optB88-vdW//r²SCAN+rVV10 run on bare W(110) slab, reaction Hf(OiPr)4 → C12H27HfO4* + H* (by C-H scission; Hf(OiPr)4 = tetraisopropoxohafnium) at a full inhibitor layer of aniline (bound by aniline → C6H6N* + ½ H2; 2.7 per nm²), lateral cell area: 1.48 nm² (remark: not checked against measurements) finished: TS energy relative to separated reactants = -0.06 eV, activation barrier from the adsorbed state = 1.57 eV, transition-state destabilization by the inhibitor (positive if raised), inhibited minus uninhibited surface at their respective best sites = 2.81 eV, final-state energy with products adsorbed, relative to reactants at infinite separation = -0.94 eV
optB88-vdW//r²SCAN+rVV10 run on amorphous SiO2 surface bearing 4.1 OH groups per nm², reaction O-[C3H9Si]* + ZrCp(NMe2)3 → O-Zr(C5H5)(NMe2)2* + [C3H9Si]NMe2 (ZrCp(NMe2)3 = (cyclopentadienyl)tris(dimethylamido)zirconium) at a full inhibitor layer of (dimethylamino)trimethylsilane (bound by SiMe3(NMe2) + H* → SiC3H9* + C2H7N; 2.8 per nm²), less one molecule per cell,, lateral cell area: 1.45 nm² (remark: not checked against measurements; a higher saddle may lie on the way; from a constrained structure, not a true saddle; one patch of a glass that a learned potential made; the slab has a lower form) finished: TS energy relative to separated reactants = 1.82 eV, activation barrier from the adsorbed state = 2.86 eV
r²SCAN+rVV10 run on bare Cu(110), reaction MoO2Cl2 → MoO2Cl* + Cl* at a full inhibitor layer of (dimethylamino)trimethylsilane (bound by SiMe3(NMe2) → SiC5H14N* + ½ H2; 1.9 per nm²), 1.08 nm² cell (remark: not checked against measurements; the top may be a constrained point on the way into the layer) finished: TS energy relative to separated reactants = -0.73 eV
r²SCAN+rVV10 run on (110)-oriented Mo with a (2×1) superstructure of O in threefold hollows (one O per two surface Mo atoms), reaction MoF6 → MoF5* + F*, lateral cell area: 1.12 nm² (remark: this method missed its lab check on barriers; from a constrained structure, not a true saddle; its electronic state is in doubt) finished: TS energy relative to separated reactants = -1.64 eV
r²SCAN+rVV10 run on TiN (100), bare, reaction [C2H6N]* + Mo(CO)6 → [C2H6N]Mo(CO)5* + CO at a full inhibitor layer of bis(dimethylamino)dimethylsilane (bound by SiMe2(NMe2)2 → SiC4H12N* + C2H6N*; 1.1 per nm²), lateral cell area: 1.78 nm² (remark: not checked against measurements; an unconfirmed saddle) finished: TS energy relative to separated reactants = 1.35 eV, activation barrier from the adsorbed state = 2.11 eV
optB88-vdW//r²SCAN+rVV10 run on Si(100)-(2×1) surface with one NH2 and one H per dimer and all NH2 groups aligned on one side of the row, reaction Si-H* + MoOCl4 → Si-MoOCl3* + HCl, lateral cell area: 1.18 nm² (remark: r2SCAN+rVV10 missed its lab check on barriers) finished: TS energy relative to separated reactants = -0.42 eV
HSE06-D3(BJ)//r²SCAN+rVV10 run on amorphous Al2O3 surface bearing 7.2 OH groups per nm², reaction O-H* + MoO2Cl2 → O-MoO2Cl* + HCl at a full inhibitor layer of octylphosphonic acid (bound by OctPO3H2 → OctPO3H2*; 4.5 per nm²), less one molecule per cell,, lateral cell area: 1.11 nm² (remark: not checked against measurements; from a constrained structure, not a true saddle; one patch of a glass that a learned potential made; the reference layer relaxed to a lower form; the slab has a lower form; the top may be a constrained point on the way into the layer) finished: TS energy relative to separated reactants = 0.22 eV
r²SCAN+rVV10 run on surface product of (t-BuN)2Mo(NMe2)2 + O-H* → O-Mo(N-t-Bu)2(NMe2)* + NHMe2 on a-HfO2 with 6.7 OH sites per square nanometer, reaction Mo(NtBu)2(NMe2)* + H2 → MoH(NtBu)2* + HNMe2, lateral cell area: 2.39 nm² (remark: not checked against measurements; one patch of a glass that a learned potential made) finished: TS energy relative to separated reactants = 1.19 eV, final-state energy with products adsorbed, relative to reactants at infinite separation = -0.09 eV, net reaction energy with reactants and products at infinite separation = 0.87 eV, desorption energy of the gaseous by-product = 0.96 eV
rev-vdW-DF2//r²SCAN+rVV10 run on Ru(0001), with a quarter layer of O in hcp hollows (2×2), reaction Ru(tmm)(CO)3 → Ru(tmm)(CO)2* + CO* (Ru(tmm)(CO)3 = tricarbonyl(trimethylenemethane)ruthenium) at a full inhibitor layer of (dimethylamino)trimethylsilane (bound by SiMe3(NMe2) → SiC3H9* + C2H6N*; 1.1 per nm²), less one molecule per cell,, 1.76 nm² cell (remark: not checked against measurements) finished: TS energy relative to separated reactants = -2.18 eV, activation barrier from the adsorbed state = 0.34 eV, transition-state destabilization by the inhibitor (positive if raised), inhibited minus uninhibited surface at their respective best sites = 0.19 eV, final-state energy with products adsorbed, relative to reactants at infinite separation = -2.74 eV
rev-vdW-DF2//r²SCAN+rVV10 run on OH-terminated wz-CoO(0001), 5.7 bridge-bonded OH per nm², a model for cobalt's native oxide, reaction O-H* + Ru(tmm)(CO)3 → O-Ru(CO)3(tmm·H)* (Ru(tmm)(CO)3 = tricarbonyl(trimethylenemethane)ruthenium) at a full inhibitor layer of aniline (bound by aniline + OH* → C6H6N* + H2O; 3.6 per nm²), lateral cell area: 1.40 nm² (remark: not checked against measurements; from a constrained structure, not a true saddle; the true top may be higher; this method nearly closes the oxide's gap) finished: TS energy relative to separated reactants = 2.24 eV, activation barrier from the adsorbed state = 2.80 eV, transition-state destabilization by the inhibitor (positive if raised), inhibited minus uninhibited surface at their respective best sites = 1.79 eV
HSE06-D3(BJ)//r²SCAN+rVV10 run on amorphous WO3 with 4.1 OH per nm² (a model of tungsten's native oxide), reaction O-H* + MoO2Cl2 → O-MoO2Cl* + HCl at a full inhibitor layer of butylphosphonic acid (bound by BuPO3H2 + OH* → PC4H10O3* + H2O; 1.4 per nm²), 1.46 nm² cell (remark: not checked against measurements; an unconfirmed saddle; one patch of a glass that a learned potential made) finished: TS energy relative to separated reactants = -0.37 eV, activation barrier from the adsorbed state = 0.45 eV, transition-state destabilization by the inhibitor (positive if raised), inhibited minus uninhibited surface at their respective best sites = -0.05 eV
optB88-vdW//r²SCAN+rVV10 run on hydroxylated monoclinic ZrO2(-111) with 4.5 bridging OH nm⁻², reaction [C2H5O]* + Ru(tmm)(CO)3 → [C2H5O]Ru(tmm)(CO)2* + CO (Ru(tmm)(CO)3 = tricarbonyl(trimethylenemethane)ruthenium) at a full inhibitor layer of ethanol (bound by EtOH + OH* → C2H5O* + H2O; 4.5 per nm²), lateral cell area: 1.33 nm² (remark: not checked against measurements; an unconfirmed saddle) finished: TS energy relative to separated reactants = 1.56 eV, activation barrier from the adsorbed state = 2.22 eV
HSE06-D3(BJ)//r²SCAN+rVV10 run on amorphous MoO3 with 4.1 OH per nm² (a model of molybdenum's native oxide), reaction [C5H5N]* + Ru(tmm)(CO)3 → [C5H5N]Ru(tmm)(CO)2* + CO (Ru(tmm)(CO)3 = tricarbonyl(trimethylenemethane)ruthenium) at a full inhibitor layer of pyridine (bound by pyridine → C5H4N* + H*; 2.0 per nm²), less one molecule per cell,, 1.46 nm² cell (remark: not checked against measurements; a structure isn't fully relaxed; from a constrained structure, not a true saddle; one patch of a glass that a learned potential made) finished: TS energy relative to separated reactants = 1.71 eV, activation barrier from the adsorbed state = 2.50 eV
optB88-vdW//r²SCAN+rVV10 run on disordered RuO2 layer on Ru(0001), with 3.8 OH per nm² (a model of ruthenium's native oxide), reaction AlMe2(OiPr) → AlMe(OiPr)* + Me* (AlMe2(OiPr) = isopropoxodimethylaluminium), 1.57 nm² cell (remark: r2SCAN+rVV10 missed its lab check on barriers; a higher saddle may lie on the way; a structure isn't fully relaxed; its electronic state is in doubt; one patch of a glass that a learned potential made; the reference surface relaxed to a lower form) finished: TS energy relative to separated reactants = -2.82 eV
rev-vdW-DF2//r²SCAN+rVV10 run on amorphous Si3N4 with 4.3 NH2 and 4.3 NH per nm², reaction [C2H4S2]H* + Hf(NMe2)4 → [C2H4S2]Hf(NMe2)3* + HNMe2 (Hf(NMe2)4 = tetrakis(dimethylamido)hafnium) at a full inhibitor layer of 1,2-ethanedithiol (bound by ethanedithiol + NH2* → C2H5S2* + NH3; 3.4 per nm²), less one molecule per cell,, 1.16 nm² cell (remark: not checked against measurements; its edge-sharing tetrahedra may be unusually reactive; one patch of a glass that a learned potential made; the reference layer relaxed to a lower form; the slab has a lower form) finished: TS energy relative to separated reactants = -0.57 eV, activation barrier from the adsorbed state = 0.23 eV, final-state energy with products adsorbed, relative to reactants at infinite separation = -1.41 eV, net reaction energy with reactants and products at infinite separation = -0.97 eV
rev-vdW-DF2//r²SCAN+rVV10 run on bare WC(0001), ending in W, reaction MoO2Cl2 → MoOCl* + O* + Cl* (in which further bonds part too), 0.88 nm² cell (remark: r2SCAN+rVV10 missed its lab check on barriers; a lower path may exist; a structure isn't fully relaxed; other bonds change too) finished: TS energy relative to separated reactants = -3.09 eV